According to r²SCAN, YSc5Cu6 (Immm) has a states at the Fermi level per eV per atom of its element (Y 4d) of 0.79, a states at the Fermi level per eV per atom of its element (Sc 3d) of 0.79 and a states at the Fermi level per eV per atom of its element (Cu 3d) of 0.098.

At the r²SCAN level, Pd8InGe2 (Immm) shows a colour CIELAB (L*) of 83, a colour CIELAB (a*) of -1, a colour CIELAB (b*) of 4 and a colour CIELAB (C*) of 4.

According to r²SCAN, HfZrAuZn (Amm2) has an interband ε2 (3 eV) of 10 and an interband ε2 (5 eV) of 6.8.

At the r²SCAN level, Ta3C (Pmmn) shows a unscreened plasma energy of free electrons of 3.87 eV, a least unscreened plasma energy over polarisations of 2.88 eV, a lowest plasmon of 21.64 eV, a sunlight absorbed by an opaque piece of 44 %, a daylight through a 10 nm film of 21 % and a width of hyperbolic range of 0.00 eV.